Simulation summary

[DFT (r2SCAN)] monoclinic hafnium oxide, substitutional As on the Hf site (AsHf), total spin moment of 1 μB in the 0 charge state and 0 μB in the -1 charge state (remark: one charge is never the lowest (negative U); such barriers missed their lab check, and real ones can be far lower): classical barrier to electron trapping by the defect in charge state 0, from configuration-coordinate curves = 1.06 eV, Marcus barrier height for electron trapping at the defect with charge 0 = 1.49 eV
[DFT (r2SCAN)] tantalum (Im3̄m), substitutional Mn (MnTa) (remark: not checked against measurements): impurity formation energy of Mn with μ_Mn = E_bulk(Mn) = 0.38 eV
[HSE06 on r²SCAN geometries] amorphous ternary oxide containing gallium and zinc in a mole ratio of 1 to 2, O atom (neighbours Ga at 1.93 Å (which has 4 O), Zn at 1.98 Å (4 O), Zn at 2.12 Å (5 O), Ga at 2.18 Å (5 O); H at 2.29 Å; 2.29 Å from the defect) at interstitial H (charge 0; as H on metal; nearest metals Zn at 1.7 Å, Ga at 1.9 Å, Ga at 2.7 Å, Zn at 2.9 Å and Ga at 2.9 Å) (remark: a learned potential made the glass; the structure isn't a minimum in HSE06; this form is never the stable one in HSE06): s-projected atomic spin population (PAW sphere) = 0.007 electrons, p component of the local spin magnetization in the PAW sphere = 0.189 electrons
[DFT (r2SCAN)] In₂O₃ (amorphous), In atom (bonded to 4 O; to 5 O without the defect; 2.58 Å from the defect) at an O vacancy holding one H (charge +1; as H on metal; the missing O was bonded to 4 In; nearest metals In at 2.0 Å, In at 2.5 Å, In at 2.6 Å, In at 3.0 Å and In at 3.7 Å) (remark: such values missed their lab check, which had only other elements; a learned potential made the glass): indium-115 quadrupolar coupling C_Q = -306 MHz, EFG asymmetry parameter η = 0.85
[LAK on r²SCAN geometries] non-crystalline In–Ga–Zn oxide with [In]:[Ga]:[Zn] = 2:2:1, O atom (bonded to 2 In and 1 Ga at 1.86 to 2.13 Å), defect-free, melt-quenched sample 5 (remark: such values missed their lab check; a learned potential made the glass): oxygen-17 quadrupolar coupling C_Q = 3.65 MHz
[PBE0-D3(BJ)//ωB97X-D3(BJ)] gas-phase ion-pair formation e⁻ + C2F5CH=CH2 → C2F5⁻ + C2H3⁺ + e⁻, parent molecule: 3,3,4,4,4-pentafluoro-1-butene (remark: not checked against measurements): reaction threshold energy from thermochemistry at 0 K = 11.42 eV
[rev-vdW-DF2] SiH₂I(ads) → SiH₂(ads) + I(ads) on Si-terminated Mo₃Si(110) (remark: not checked against measurements): energy change of the surface reaction, each species adsorbed on its own = -0.42 eV
[B3LYP-D4/C-PCM] fourth transition state in the aqueous cleavage of the Si-O bond of Si(OSiH3)2F-OSiH3 (a cluster model of SiO2) by water (helped by H3PO4), 3 further explicit waters, etchant at 1 mol/L, associative path; at this point: Si-O breaks: interatomic distance r(Si-O) for the bond to the departing group = 2.311 angstrom, absolute value of the imaginary frequency = 124 cm^-1
[ωB97X-D3(BJ)] gaseous Mo(EtCp)2H2⁻, doublet, anion of: bis(ethylcyclopentadienyl)dihydridomolybdenum (remark: the ion is at best metastable): θ(H–Mo–H) = 73 °
[LAK] substitutional Mg at the Al site in amorphous Al₂O₃ between two Ru(0001) electrodes, d = 2.4 Å from the electrode's outermost plane, interface 1, 3 O + 2 Ru coordination, 10.5×10¹³ cm^-2 (remark: one site in one model; not checked against measurements): formation energy at the electrode's Fermi level (against hcp Mg and fcc Al) = 0.62 eV
[PBE0-D3(BJ)//ωB97X-D3(BJ)] SbBr + H⁻ channel of DEA to gaseous SbHBr (remark: not checked against measurements): reaction threshold energy from thermochemistry at 0 K = 1.85 eV
[ωB97M-V//ωB97X-D3(BJ)] gaseous CF2=CFCH=CH2, name: 1,1,2-trifluoro-1,3-butadiene: weight of C-centered 2p orbitals in the relaxed anion's excess-electron orbital = 76 %, weight of F-centered 2p orbitals in the relaxed anion's excess-electron orbital = 9 %, weight of C-centered 2s orbitals in the relaxed anion's excess-electron orbital = 8 %, proportion of the additional electron's orbital in the relaxed negative ion not described by the free atoms' occupied shells = 7 %, r.m.s. radius of the attached electron's orbital in the geometry-optimised anion = 2.2 angstrom
[PBEsol ΔSCF on r²SCAN+rVV10 geometries] SiO₂ (amorphous, 4.1 surface OH per nm²), Si atom (in H8NSi3; bonded to 3 H and N; one of 2 alike) of the adsorbed product of the step O-H* + SiH3(NSi2H6) → O-SiH2(NSi2H6)* + H2, coverage = 0.69/nm2 (remark: not checked against measurements; one small patch, and a learned potential made the glass; the surface is metastable, as it has a lower form; the product may have lower forms): ΔEB(Si 2p3/2) relative to gaseous SiH₃(NSi₂H₆) (reference Si bound to 3 H and N) = -0.56 eV
[transition-state theory on r²SCAN-D4//PBE0-D3(BJ)] gas-phase reaction HfBr4 + NH3 → HfBr3(NH2) + HBr (remark: not checked against measurements; the saddle lies below the separated products; the barrier from the reactants' complex may be much higher): log10 of the pseudo-first-order rate coefficient (s⁻¹) at 200 °C under 100 Pa of the co-reactant = -3.9, log10 of the pseudo-first-order rate coefficient (s⁻¹) at 300 °C under 100 Pa of the co-reactant = -2.6, log10 of the pseudo-first-order rate coefficient (s⁻¹) at 400 °C under 100 Pa of the co-reactant = -1.7
[PBEsol (partly with r²SCAN force constants) + T-matrix and Boltzmann transport] zinc-blende Ge₀.₅Si₀.₅, substitutional Mg on the Ge site (MgGe), ordered model, q = -2, n_def = 1×10²⁰ cm⁻³, without phonon-carrier scattering (remark: the same calculation in r2SCAN missed its lab check on dopants that give free carriers; the change in the bonds probably reaches beyond the atoms calculated; the real, disordered material conducts heat much less well): κL (300 K, boundary MFP 20 nm) = 7.00 W/m·K, κL (300 K, boundary MFP 100 nm) = 13.9 W/m·K, κL (300 K, boundary MFP 1000 nm) = 24.6 W/m·K
[DFT (r2SCAN)] wurtzite Al₀.₆₇Sc₀.₃₃N co-doped with Zn (4.17% of cation sites) and Ti (4.17% of cation sites), zero stress, one Al₂₈Sc₁₆Ti₂Zn₂N₄₈ special quasirandom structure (SQS), single-domain (remark: not checked against measurements): piezoelectric coefficient e33 = 2.56 C/m2, piezoelectric coefficient e31 = -0.67 C/m2, piezoelectric coefficient e15 = -0.21 C/m2, piezoelectric modulus e31,f of a laterally clamped film = -2.36 C/m2
[r²SCAN+rVV10//rev-vdW-DF2] adsorbed H₂ + adsorbed I → adsorbed HI + adsorbed H over Cu(111) (remark: not checked against measurements): energy change of the surface reaction, each species adsorbed on its own = 1.26 eV
[r²SCAN + Kubo-Greenwood on PBEsol geometries] ditantalum nitride (P3̄m1), Al randomly substituted for Ta, mean over directions with stationary atoms, defect-to-lattice-site ratio 3.0:100, or 5% of the tantalum positions (remark: not checked against measurements): residual electrical resistivity = 26.5 micro-ohm cm, specific residual resistivity of the defects ρ0/c = 8.7 μΩ cm per % of sites
[DFT-PBEsol] CaCu2Si2 (I4/mmm), r2SCAN structure: specific Sharvin conductance, (001) plane = 0.692 ×10¹⁵ S/m², specific Sharvin conductance, (100) plane = 0.563 ×10¹⁵ S/m², specific Sharvin conductance, (110) plane = 0.559 ×10¹⁵ S/m², specific Sharvin conductance, (101) plane = 0.595 ×10¹⁵ S/m², specific Sharvin conductance, (111) plane = 0.574 ×10¹⁵ S/m²
[scalar-relativistic r²SCAN] isolated Tc⁰–Sb⁰ atom pair, state: lowest found, ratio: interaction energy / unscreened nuclear repulsion energy (remark: not checked against measurements): φ(r = 0.8 Å) = 0.0155, φ(r = 0.9 Å) = 0.0110, φ(r = 1 Å) = 0.00791
[RPBE-D3//r²SCAN+rVV10] SiH3(NEt2) adsorbed on bare Si(100), with buckled dimers (p(2×2)), molecular adsorption, coverage 0.85 nm⁻² (remark: the same calculation in r2SCAN+rVV10 missed its lab check; at best metastable, as a reacted form is lower in r2SCAN+rVV10): energy of adsorption, negative when adsorption is favorable = -1.36 eV
[transition-state theory on PBE0-D3(BJ)] the gas-phase reaction Sb(SiMe3)3 + H2O → Sb(SiMe3)2(OH) + SiHMe3 (remark: not checked against measurements; the barrier from the reactants' complex may be much higher): log10 of the pseudo-first-order rate coefficient (s⁻¹) at 200 °C under 100 Pa of the co-reactant = -21.2, log10 of the pseudo-first-order rate coefficient (s⁻¹) at 300 °C under 100 Pa of the co-reactant = -16.9, log10 of the pseudo-first-order rate coefficient (s⁻¹) at 400 °C under 100 Pa of the co-reactant = -14.0
[rev-vdW-DF2] interstitially dissolved N in the subsurface region of NiSi(111) terminated by Ni and Si, axes b < a < c, the most weakly bound atom of an adsorbed layer of 5.2 N atoms/nm² (4 per cell), with the others left on the surface, most stable site 2.15 to 4.3 Å deep (remark: the layer reconstructs the surface, and other reconstructions may be lower): Δr_max of the host atoms (due to all N in the cell) = 1.59 angstrom, total host strain energy E_strain from all N atoms in the cell = 2.79 eV
[r²SCAN+rVV10//rev-vdW-DF2] Hf(HBr)(NH)(a) → Hf(NH)(a) + HBr(a), HfN(100), Hf/N termination (remark: the same calculation in rev-vdW-DF2 missed its lab check; the program warned about an electronic state; a pose with a barely broken bond is lower; a lower path, on which other bonds change too, may exist; a reactant or product has no intact minimum): activation barrier relative to the adsorbed reactant = 0.60 eV